Computed values

crystal & space group & case & method & electron affinity χ [eV] \\
\hline
IrSbS & Pca2$_{1}$ & (1 0 0) slab, 6.0 Å thick film & DFT (PBEsol) & 4.52 \\
CsBr & - & thin film exposing the (10$\bar{1}$0) face, about 13 Å thick, with thallium in place of the outermost cesium & DFT-LDA & 2.42 \\
CdBaOS & P6$_{3}$mc & (11$\bar{2}$0) slab, 8.3 Å thick film & HSE06 hybrid DFT & 2.04 \\
Sn$_{2}$CaS$_{5}$ & Pmmn & nanosheet, 3-layer & HISS & 4.66 \\